Calculated properties

crystal	space group	system	functional	remark	result
hydroxylated monoclinic HfO2(-111), with 2.3 terminal OH and 2.3 bridging OH per nm²	-	Br atom (in Br3Si; bonded to Si, and to Hf of the surface; one of 2 alike) of reacted SiBr4 (split into Br3Si (on Hf and O) and Br (on Hf)), coverage 0.76 per nm²	r²SCAN+rVV10	other products may be lower	bond length Br-Si 2.32 Å; bond length Br-Hf (to the surface) 2.88 Å; height above the adsorbate-free surface's top heavy atom 1.0 Å
AlClF2/NiAl(100) (Al-terminated)	-	-	detailed balance with unit sticking on optB88-vdW//rev-vdW-DF2	the same calculation in rev-vdW-DF2 missed its lab check on binding energies	log10 of the desorption rate constant in s⁻¹ (200 °C) -12.0; log10 of the desorption rate constant in s⁻¹ (300 °C) -7.0; log10 of the desorption rate constant in s⁻¹ (400 °C) -3.5
As monovacancy near the interface of Al2O3-capped, In-terminated InAs(001)	-	5.1 Å into the InAs from interface 1, the upper cation-terminated (001) face of InAs against Al2O3, at a site bonded to 4 In	HSE06	one site in one model	net spin moment (charge state 0) 1 μB; shortest distance across the vacancy, In-In (charge state 0) 3.16 Å; largest Hirshfeld spin of one atom, on In (charge state 0) 0.34 μB
diffusion of the pair of substitutional Cu and a vacancy on Ni sites along the (110) twin boundary in MnP-type NiSi	-	-	PBEsol	not checked against measurements	segregation energy from the same defect in bulk NiSi (negative if bound) -0.60 eV
breaking of the Sc-N bond in a cluster model of ScN, ScF2(H2O)-NHSc(OH)2(H2O), on reaction with OH⁻ in the aqueous phase	-	3 further explicit waters, etchant at 1 mol/L, hydrolysis	LC-ωPBE-D3(BJ)/SMD//B3LYP-D4	this method missed its lab check; the metal has fewer neighbors than in many solids, so may react far more easily than its film; the metal may hold too few waters; ωB97M-V's barriers on metals are below measured ones; forms with a further bridge, which can be much lower, were left out	Gibbs energy barrier at 25 °C (largest rise from the reactants or any minimum reached first) 46.6 kJ/mol; log10 of the Eyring rate per bond in s⁻¹ (25 °C, 1 mol/L of etchant) 4.6
ZrSiO4	I41/amd	La on Zr's site next to interstitial H, charge +1, spin 1/2, about C1 symmetry, nucleus: O with 1 Si at 1.67 Å and 2 Zr at 2.24 to 2.29 Å, 2.4 Å from the atom with the most spin	HSE06	this charge is never the stable one	net p spin on the atom (in its PAW sphere) 0.323 electrons
quartz (SiO2)	P3_221, trigonal	Al_Si–Vac_O pair, net spin 0 μB at charge +1 and 1 μB at charge 0, in a metastable form at charge +1	r2SCAN	it has rearranged away from the named sites; one charge is never the lowest (negative U); such energies were too low in their lab check	vertical emission energy if radiative (electron capture at charge +1) 1.02 eV; vertical photoionization energy (electron release from charge 0) 6.56 eV; vertical emission energy if radiative (hole capture at charge 0) 0.05 eV; vertical photoionization energy (hole release from charge +1) 5.59 eV
a-LaAlO3	-	one H2O molecule, at one cell's lowest site, centred 2.26 Å from the nearest atom of the undisturbed glass, closest contact H to O 1.44 Å	r²SCAN+rVV10	not checked against measurements; a learned potential made the glass; for the intact gas, which may also react with the glass; a lower site may be missing	solution energy (from the free gas, negative if bound) -0.69 eV; zero-point correction to the solution energy 0.12 eV
baddeleyite (ZrO2)	-	Zn_Zr, charge -1, spin 1/2, about C1 symmetry, nucleus: O with 1 Zn at 2.00 Å and 2 Zr at 2.02 to 2.08 Å, 2.72 Å from the atom with the most spin	DD-PBE0 on HSE06 geometries	this charge is never the stable one	isotropic ¹⁷O hyperfine coupling a -9.29 MHz; axial ¹⁷O hyperfine coupling b (A∥ = a + 2b) -6.22 MHz; quadrupole coupling eQVzz/h of ¹⁷O -1.86 MHz; net spin on the atom (in its Voronoi cell) 0.035 electrons
gas-phase dissociative electron attachment e⁻ + MoO2(NH2)(iPr-amd) → MoO2(NH2)⁻ + iPr-amd	-	iPr-amd: N,N'-diisopropylacetamidinato	B2GP-PLYP-D3(BJ)//ωB97X-D3(BJ)	not checked against measurements	thermochemical threshold energy at 0 K 2.66 eV
Cl-terminated Si(100)-(2×1), one Cl per dimer atom	-	etch step Cl(g) → Cl (on its neighbour Si), with none of the surface's bonds parted (the first reaction of Cl• near the C-Si back bond of (*Si)2(*SiCl)CCl; C in place of the reacting Si atom), 1.18 nm² cell	HSE06-D3(BJ)//r²SCAN+rVV10	this method missed its lab check on barriers; another bond may react more easily; its electronic state is in doubt; semilocal DFT tends to lower or remove radicals' barriers; the etchant has already bound at the start; the saddle may be that of another motion; without the halogen atom's spin-orbit coupling	transition-state energy (relative to the separated reactants) -1.02 eV
(0001)-oriented beta-Si3N4 with surface concentrations of 6.0 NH2/nm2 and 6.0 NH/nm2	-	reaction B-N-H* + BCl3 → B-N-BCl2* + HCl (next cycle's ligand exchange; following N-H* + BCl3 → N-BCl2* + HCl and then N-BCl2* + NH3 → N-BCl(NH2)* + HCl and then N-BCl(NH2)* + NH3 → N-B(NH2)2* + HCl; the grafted B is bonded to one NH of the surface), 1.50 nm² cell	r²SCAN+rVV10	this method missed its lab check on barriers	activation barrier (from the adsorbed state) 0.31 eV; transition-state energy (relative to the separated reactants) -1.26 eV; reverse barrier (from the adsorbed products) 0.26 eV; overall barrier (largest rise from any state to a later one, desorption included) 0.90 eV
MgO	Fm-3m	Al on Mg's site next to N on O's site, charge +1, spin 1/2, about C2v symmetry, nucleus: O with 6 Mg at 2.09 to 2.11 Å, 3.06 Å from the atom with the most spin, mean of 4 alike	r²SCAN on HSE06 geometries	-	quadrupole coupling eQVzz/h of ¹⁷O 0.13 MHz; net spin on the atom (in its Voronoi cell) 0.006 electrons
Mg-doped wurtzite ZnS with Mg on 33.3% of cation sites	-	stress-free, one quasi-random Zn32Mg16S48 cell, uniform polarization reversal through the layered hexagonal structure	HSE06 on r²SCAN+rVV10 geometries	-	calculated band gap (at the transition state) 2.76 eV
bare Ge(100) slab with p(2×2) dimer buckling	-	intact adsorbed SiMe3(NHSiMe3), coverage 0.78 per nm²	r²SCAN on r²SCAN+rVV10 geometries	-	shift of the vacuum level by the adsorbate (relative to the adsorbate-free surface) -1.11 eV
bare aluminum (111) substrate	-	band of the symmetric C-H stretch of CH3 bonded to Si (3 modes per cell) at the reacting site before the step SiMe3* → SiMe2* + Me* (earlier: SiMe3(NMe2) dissociates at its bond to NMe2), 1.1 nm² cell	rev-vdW-DF2	-	mean length of the stretching bonds 1.104 Å
interstitial O near the interface of orthorhombic Hf0.5Zr0.5O2(100) on amorphous SiO2	-	0.8 Å into the amorphous SiO2 from interface 2, bonded to 1 O + 1 Si at charge +2, bonded to 1 Hf + 2 Si at charge -2	TASK	one site in one model; not converged with the cell's size; the same calculation in HSE06 missed its lab check	transition level above valence band of orthorhombic Hf0.5Zr0.5O2 (0/-2) 2.15 eV
alpha-Al2O3	-	Co_Al, net spin 0 μB at charge 0 and 1 μB at charge -1, in a metastable form at charge -1	HISS	a lower electronic state was found; such values missed their lab check	emission width at 0 K (electron capture at charge 0) 0.85 eV; emission width at 0 K (hole capture at charge -1) 0.80 eV
one In adatom at the triangular-microfaceted B step of the Ag(111) surface	-	-	transition-state theory on r²SCAN+rVV10	this method missed its lab check on barriers	rate per path of hopping along the step's foot (25 °C) 9.2e+07 s⁻¹; rate per path of hopping along the step's foot (100 °C) 6.5e+08 s⁻¹; rate per path of hopping along the step's foot (250 °C) 6e+09 s⁻¹; rate per path of hopping along the step's foot (400 °C) 2.1e+10 s⁻¹
reaction 1/3 [CuI]3(g) + SiH(CH3)3(g) → Cu(s) + SiI(CH3)3(g) + 1/2 H2(g)	-	-	ωB97M(2) with measured sublimation enthalpies	the same calculation in ωB97M-V missed its lab check	reaction enthalpy at 298 K -0.37 eV
AlH2(Me-amd) adsorbed on Al-terminated Ni2Al3(10-11)	-	Me-amd: N,N'-dimethylacetamidinate	rev-vdW-DF2	-	zero-point energy change on adsorption 0.03 eV; work function change on adsorption (one adsorbate per 1.21 nm²) -0.14 eV; highest harmonic wavenumber of the adsorbate 3012 cm-1
gaseous CrBr2	-	name: chromium dibromide	binary-encounter-Bethe (BEB) theory on G0W0 levels//ωB97X-D3(BJ)	not checked against measurements	total electron-impact ionization cross section at 70 eV 12.0 Å²; total electron-impact ionization cross section at 100 eV 11.5 Å²; total electron-impact ionization cross section at 200 eV 9.05 Å²; total electron-impact ionization cross section at 500 eV 5.32 Å²; total electron-impact ionization cross section at 1000 eV 3.23 Å²
the reaction AlHF* → AlF* + H* on Al/Ru-terminated RuAl(110)	-	-	RPBE//rev-vdW-DF2	this method puts whole depositions too far uphill	reaction energy (each species adsorbed separately) 0.09 eV
amorphous In-Zn oxide (In:Zn = 1:2)	-	Zn atom (bonded to 4 O; 3.77 Å from the defect) at two interstitial H from a split H2 (charge 0; as one H on metal and a hydroxyl; the metals nearest to either H are Zn at 1.6 Å, Zn at 2.4 Å, Zn at 2.4 Å, Zn at 2.5 Å and In at 2.6 Å)	LAK on r²SCAN geometries	such values missed their lab check; a learned potential made the glass	quadrupole coupling C_Q of ⁶⁷Zn 16.5 MHz
fluorinated bixbyite Y2O3(111) slab with 3.1 bridge-site F atoms per nm² of surface	-	C atom (in C5H7O2; bonded to H and 2 C) of reacted acetylacetone (enol) (split into C5H7O2 (on Y) and H (on O)), coverage 0.52 per nm²	HSE06 ΔSCF on r²SCAN+rVV10 geometries	not checked against measurements; other products may be lower	core-level C 1s binding-energy shift (relative to C bonded to H and 2 C in gaseous Hacac) -1.03 eV
rutile (TiO2)	-	Ru_Ti, net spin 1 μB at charge +3 and 2 μB at charge +2	HISS	depends on the cell's size; the host also self-traps holes; such values missed their lab check	vertical photoionization energy (hole release from charge +3) 1.37 eV
hydroxylated rutile SnO2(110), with 4.7 terminal OH and 4.7 bridging OH per nm²	-	reaction O-SnI3* + H2O → O-SnI2(OH)* + HI (co-reactant's ligand exchange; following O-H* + SnI4 → O-SnI3* + HI; the grafted Sn is bonded to one O and one OH of the surface), 1.29 nm² cell	r²SCAN+rVV10	not checked against measurements; sensitive to the slab's thickness	adsorption energy before reaction (negative if bound) -0.71 eV; reaction energy (from the separated reactants to the separated products) 0.75 eV; reaction energy (from the separated reactants to the separated products, at the best site found) 0.52 eV; reaction energy (from the separated reactants to the adsorbed products, before desorption) 0.47 eV; desorption energy of the gaseous product 0.28 eV
4H-SiC	-	Mn on C's site, 4H polytype, quasi-cubic (k) C site, charge +1, 2 unpaired electrons, Mn relaxed off the site, like an interstitial beside a vacancy, no free-carrier scattering, 1e20 defects/cm³, averaged over directions	HSE06 (partly with r²SCAN force constants) + T-matrix and Boltzmann transport	the same calculation in r2SCAN missed its lab check on dopants that give free carriers; the defect's scattering is probably a little low; leaves out scattering by the defect's spin or reorientation; from a small supercell, whose images affect the defect strongly	lattice thermal conductivity at 300 K (with only the defect's force-constant change) 198 W/(m K)
AlN	-	Ca_Al–Vac_N pair, charge +1, spin 1/2, about Cs symmetry, nucleus: Al with 4 N at 1.87 to 1.93 Å, 2.97 Å from the atom with the most spin, mean of 2 alike	DD-PBE0 on HSE06 geometries	the isotropic part lacks core polarization	isotropic ²⁷Al hyperfine coupling a 7.76 MHz; axial ²⁷Al hyperfine coupling b (A∥ = a + 2b) 0.53 MHz
decomposition of surface-bound SiHCl3 to surface-bound SiHCl2 and Cl on Si-terminated CoSi2(111) bearing an Cl precoverage of 9.0 per nm²	-	1.12 nm² cell	harmonic transition-state theory on RPBE//rev-vdW-DF2	the surface itself rearranges; the layer rearranges into a higher form than its reference, and a lower one may exist; the barrier may be too high, as the path starts above the reactants' lowest state; the saddle has no imaginary mode on a rigid slab; may include a further rebuilding of the surface; the saddle is mainly another motion than the bond's breaking	log10 of the backward rate constant in s⁻¹ (300 °C, per site at unit coverages) 1.6
gas-phase DEA channel Cr(CO)5(OH2) + e⁻ → Cr(CO)4(OH2)⁻ + CO	-	-	ωB97M-V//ωB97X-D3(BJ)	not checked against measurements	thermochemical threshold energy at 0 K 0.29 eV
GaP	-	Mg_Ga–Zn_Ga pair, charge -1, spin 1/2, about Cs symmetry, nucleus: P with 3 Ga at 2.34 to 2.36 Å and 1 Zn at 2.40 Å, 3.68 Å from the atom with the most spin	DD-PBE0 on HSE06 geometries	probably depends on the cell's size; the isotropic part lacks core polarization	isotropic ³¹P hyperfine coupling a 69.9 MHz; axial ³¹P hyperfine coupling b (A∥ = a + 2b) 48.1 MHz